Computed values

Sr3GeO5 (space group P4/ncc), electrons | HSE06 + spin-orbit coupling | (S²σ/τ)_max at room temperature 2.6 ×10¹⁰ W/(m K² s) | (S²σ/τ)_max at T = 600 K 7.2 ×10¹⁰ W/(m K² s) | (S²σ/τ)_max at T = 900 K 13 ×10¹⁰ W/(m K² s)
Cu2ZnSiSe2S2 (space group C2), holes | r2SCAN + spin-orbit coupling | (S²σ/τ)_max at room temperature subject to abs(S) ≥ 100 μV/K 15 ×10¹⁰ W/(m K² s)